GGA-PBEsol run on Ga3AlAs4 (P3m1), (0001)-plane biaxial strain: +1.5% finished: average in-plane stress (tensile positive) = 2.324 GPa
GGA-PBEsol run on GeSi5N8 (Pm), (001)-plane biaxial strain: +1% finished: average in-plane stress (tensile positive) = 4.296 GPa